Simulation summary

## K3TmV2O8 (P-3m1)
r2SCAN meta-GGA results
elastic constant (C11): 125 GPa
elastic constant (C12): 33.1 GPa
elastic constant (C13): 19.0 GPa
elastic constant (C33): 84.2 GPa
elastic constant (C44): 16.1 GPa
elastic constant (C14): -6.7 GPa